cubic Nb1 Ru1 Ta1 W1 [No. 216] by HSE06 (remark: doubtful: it includes the strain energy of another functional's geometry) -> E_form -0.34 eV atom⁻¹
orthorhombic ordered Cd₀.₅Zn₀.₅O [No. 36] by r2SCAN -> E_form -1.37 eV atom⁻¹
tetragonal ordered W₀.₅Mo₀.₅Si [No. 99] by r2SCAN+SOC -> E_form -0.29 eV atom⁻¹
trigonal Au1 Cu5 Sn6 [No. 162] by HSE06 (remark: doubtful: it includes the strain energy of another functional's geometry) -> E_form -0.03 eV atom⁻¹